orthorhombic NbIrB₃ (Cmcm, orthorhombic), (001) slab, 6.3 Å thick layer | PBEsol | calculated band gap 0.00 eV